Simulation summary

formula; space group; case; functional; remark; result
MnAl2Te4; Fmm2; -; GGA-PBE; doubtful; hole effective mass (harmonic mean over directions) 0.355 m₀
SnSi3; P3m1; -; r²SCAN; -; mean atomic volume 23.5 Å³/atom
InAlO3; Pm-3m; fixed YAlO3 cell; SevenNet-l3i5 (machine-learned potential); -; "shear modulus (VRH average) 85.34 GPa; modulus of elasticity (Hill average) 222.8 GPa; C11 292.4 GPa; C12 139.9 GPa; C44 91.99 GPa; Poisson's ratio (Voigt–Reuss–Hill average) 0.305"
Bi2OSe2; -; 2D form; PET-MAD-S 1.6+D3(BJ) (machine-learned potential); -; average in-plane Young's modulus Y_2D 158.5 N/m